Computed values

Calculations on orthorhombic Ga₂PtLa in #65 with r²SCAN yield a volume of 21 Å³/atom. With r²SCAN, we obtain for monoclinic HgPbTe₂ in #12 (ordered C2/m structure) a volume of 32 Å³/atom. Calculations on rhombohedral Au₂La₃ in #167 with OFR2 yield a volume of 29 Å³/atom. Calculations on TaCoNiGa in F-43m with r²SCAN (remark: doubtful: a missing or small moment may come from starting with too little spin, or none) yield a volume of 13 Å³/atom.